When FeTi6SbO16 (space group C2/m) is calculated with r²SCAN+U, the magnetic moment per atom is 0.00 μ_B/atom.

When the thallium aluminum telluride TlAl₃Te₅ (space group P2₁) is calculated with r2SCAN meta-GGA, the magnetic moment per atom is 0.00 μ_B/atom.

We ran r2SCAN meta-GGA on Sn₇Al₂Pt₃Lu₄Dy₆Ce₂O₄₂ (space group P-3m1) (remark: 4f moments left out) and found that its magnetic moment per atom is 0.00 μ_B/atom.

When NaCuF2 (space group R-3m) is calculated with HSE06+D3, the magnetic moment per atom is 0.00 μ_B/atom.

We ran r2SCAN meta-GGA on Nb₃SiC (space group Cmcm) and found that its magnetic moment per atom is 0.00 μ_B/atom.

We ran r2SCAN meta-GGA on double perovskite ReCoBa₂O₆ and found that its magnetic moment per atom is 0.00 μ_B/atom.

We ran HSE06+D3 on As₂Se₂S (space group R-3m) and found that its magnetic moment per atom is 0.00 μ_B/atom.

We ran r2SCAN meta-GGA on VNbLaBaO₆ (space group P-42₁m) and found that its magnetic moment per atom is 0.00 μ_B/atom.

When BaNbO2N (space group P4mm) is calculated with HSE06 hybrid DFT, the magnetic moment per atom is 0.00 μ_B/atom.

When the lithium hafnium nitride LiHf₃N₄ (space group Pm-3m) is calculated with r2SCAN meta-GGA, the magnetic moment per atom is 0.00 μ_B/atom.

We ran r²SCANh on Tl3MoNF5 (space group P1) (remark: the magnetic order is undecided) and found that its magnetic moment per atom is 0.10 μ_B/atom.

When ReSiB₃As₄ (space group P3m1) is calculated with r2SCAN meta-GGA, the magnetic moment per atom is 0.00 μ_B/atom.

We ran r2SCAN meta-GGA on Sc2O2Te (space group I4/mmm) and found that its magnetic moment per atom is 0.00 μ_B/atom.

When V₃Mg₂Pb₂TlO₁₂ (space group I4₁/acd) is calculated with r²SCAN+U, the magnetic moment per atom is 0.00 μ_B/atom.

When the Mo-Re compound Mo₃Re₅ (space group R32) is calculated with r2SCAN meta-GGA, the magnetic moment per atom is 0.00 μ_B/atom.

When BeNH (space group P-3m1) is calculated with r²SCAN+rVV10, the magnetic moment per atom is 0.00 μ_B/atom.

We ran r²SCAN+rVV10 on MgZn3N2I2 (space group Pbca) and found that its magnetic moment per atom is 0.00 μ_B/atom.

We ran r2SCAN meta-GGA on the actinium oxide Ac₂O₃ (space group P-3m1) and found that its magnetic moment per atom is 0.00 μ_B/atom.

We ran r2SCAN meta-GGA on the lanthanum silver oxide LaAgO₂ (space group R-3m) and found that its magnetic moment per atom is 0.00 μ_B/atom.

When LaDyNi3P3O (space group P4/nmm) is calculated with r2SCAN meta-GGA (remark: 4f moments left out), the magnetic moment per atom is 0.00 μ_B/atom.

When the iron gallium arsenide Fe₇Ga₃As (space group P6₃/mmc) is calculated with r2SCAN meta-GGA, the magnetic moment per atom is 1.64 μ_B/atom.

We ran DFT-LDA on the aluminum boride Al₂B (space group P-3m1) and found that its magnetic moment per atom is 0.00 μ_B/atom.

When the lithium scandium oxide LiScO₂ (space group Pnma) is calculated with r²SCAN+rVV10, the magnetic moment per atom is 0.00 μ_B/atom.

When the tantalum antimonide TaSb₂ (space group C2/m) is calculated with r²SCAN+rVV10, the magnetic moment per atom is 0.00 μ_B/atom.

When Ta₂CP (space group P6₃/mmc) is calculated with r2SCAN meta-GGA, the magnetic moment per atom is 0.00 μ_B/atom.

We ran r2SCAN meta-GGA on ordered Hf₁.₅Zr₀.₅C (space group R-3m) and found that its magnetic moment per atom is 0.00 μ_B/atom.

When the lithium aluminum niobium nitride LiAl₂NbN₄ (space group P2/m) is calculated with r2SCAN meta-GGA, the magnetic moment per atom is 0.00 μ_B/atom.

We ran r2SCAN meta-GGA on the titanium manganese iron silicide Ti₆MnFe₁₄Si₇ (space group R3) (remark: the magnetic order is undecided) and found that its magnetic moment per atom is 0.11 μ_B/atom.

We ran r2SCAN meta-GGA on the scandium tungsten oxide Sc₆WO₁₂ (space group R-3) and found that its magnetic moment per atom is 0.00 μ_B/atom.

When rutile HfO2 (space group P42/mnm) is calculated with r2SCAN meta-GGA, the magnetic moment per atom is 0.00 μ_B/atom.

We ran r²SCAN+rVV10 on Mn₆Sb₂S₉ (space group P-31m) and found that its magnetic moment per atom is 0.00 μ_B/atom.

We ran r2SCAN meta-GGA on rock-salt TiC (space group Fm-3m) and found that its magnetic moment per atom is 0.00 μ_B/atom.